Computed values

- Sn2SiGe (P2/c), 2 + 2 superlattice: DFT-r2SCAN mass density 4.993 g cm⁻³, average nearest-neighbour interatomic distance 2.573 Å, lattice parameter a 7.532 Å, unit cell dimension b 8.544 Å, lattice parameter c 7.399 Å, conventional unit-cell parameter β 109.2 °
- InAlSbAs (P3m1), 2 + 2 superlattice: DFT-r2SCAN mean atomic volume 28.8 A^3/atom